DFT results

r2SCAN run on underdense amorphous InGaZnO4 of density 5.24 g/cm³, In atom (bonded to 5 O; 3.43 Å from the defect) at an O vacancy holding one H (charge -1; as H on metal; the missing O was bonded to 2 In and 1 Zn; nearest metals In at 1.6 Å, In at 1.8 Å, Zn at 2.2 Å, Zn at 2.6 Å and In at 3.4 Å) (remark: such values missed their lab check, which had only other elements; a learned potential made the glass; metals trap two of the electrons, and in HSE06 such forms are almost never as stable as charge +1) finished: nuclear quadrupole interaction constant C_Q(¹¹⁵In) = 105 MHz, asymmetry η_Q of the quadrupole coupling tensor = 0.08